Simulation summary

gaseous SiH2(OiPr)⁻, singlet, anion of: dihydrido(isopropoxo)silicon by ωB97X-D3(BJ) => zero-point energy E$_{ZP}$ 3.064 eV
dissociation of adsorbed N$_2$H$_4$ into adsorbed NH$_2$NH and H on Br-precovered Mo(110) (3.6 Br atoms per nm²), slab area 1.12 × 10⁻¹⁴ cm² per cell by optB88-vdW//rev-vdW-DF2 (remark: the same calculation in rev-vdW-DF2 missed its lab check on clean surfaces' barriers) => energy barrier for the surface reaction from the adsorbed initial state 0.67 eV, reverse activation barrier from the separately adsorbed products 1.66 eV, transition-state energy relative to that on the clean surface, both referenced to the gas phase 0.01 eV
monoclinic hafnium oxide, native O interstitial adjacent to a native O interstitial ($\mathrm{O_{i}}$–$\mathrm{O_{i}}$), charge -1, spin 1/2, about C1 symmetry, nucleus: O with 3 Hf at 2.03 to 2.11 Å and 1 O at 2.27 Å, 2.27 Å from the atom with the most spin by r²SCAN on HSE06 geometries (remark: this charge is never the stable one) => ¹⁷O nuclear quadrupole coupling e²Qq/h 2.02 MHz, spin-up minus spin-down electron count in the atom's Voronoi cell 0.029 electrons
gaseous IrCp(NH3)⁻, doublet, rearranged, anion of: ammine(cyclopentadienyl)iridium by B2GP-PLYP-D3(BJ)//ωB97X-D3(BJ) (remark: spin-contaminated) => electronic energy of the quartet relative to the doublet 0.34 eV